Simulation summary

According to TPSS, trigonal Ba2 Cs1 K1 Sb2 (P-3m1) (1 + 1 superlattice) has an electron band mass of 0.35 mₑ.

At the PBEsol level, AgGaS2 (P3m1) shows an electron band mass of 0.29 mₑ.

At the PBEsol level, rhombohedral Cs1 S2 Sb1 (R3m) shows an electron band mass of 0.22 mₑ.

According to PBEsol+D3(BJ), Cu2C2N2SeS (Pc) (2 + 2 superlattice) has an electron band mass of 0.52 mₑ.

According to r2SCAN, Cs3RbSn4Bi2Sb2 (Cm) (1 + 1 superlattice) (remark: doubtful: the gap is so narrow that the bands may be inverted) has an electron band mass of 0.32 mₑ.

At the PBEsol level, monoclinic Rh1 S1 Sn1 (P2_1/c) (remark: doubtful: the gap is so narrow that the bands may be inverted) shows an electron band mass of 3.50 mₑ.

At the MS0 level, orthorhombic Bi1 Nb1 O4 (Cmc2_1) (remark: doubtful) shows an electron band mass of 0.82 mₑ.

According to MS-PBEl, orthorhombic Ga1 La1 Te2 (Pmn2_1) has an electron band mass of 0.37 mₑ.

According to PBEsol+U, 3R-CuInO2 has an electron band mass of 0.33 mₑ.

According to PBEsol, monoclinic Al1 As3 Ga2 In1 P1 (Pm) (1 + 1 superlattice) has an electron band mass of 0.05 mₑ.

At the AK13 level, BaGaBi (P3m1) shows an electron band mass of 0.38 mₑ.

At the BLYP level, rhombohedral As1 H1 Sr1 (R3m) shows an electron band mass of 0.41 mₑ.

According to PBEsol+D3, tetragonal K2 Na2 Po1 Te1 (P4mm) (1 + 1 superlattice) has an electron band mass of 0.18 mₑ.

According to r2SCAN, Bi2TaVO8 (P2/c) (2 + 2 superlattice) (remark: doubtful) has an electron band mass of 1.92 mₑ.

According to r2SCAN, orthorhombic Al1 Ga1 S1 Se2 (Imm2) (1 + 1 superlattice) has an electron band mass of 0.45 mₑ.

At the AK13 level, cubic I6 Rb2 Zr1 (Fm-3m) (remark: doubtful) shows an electron band mass of 2.23 mₑ.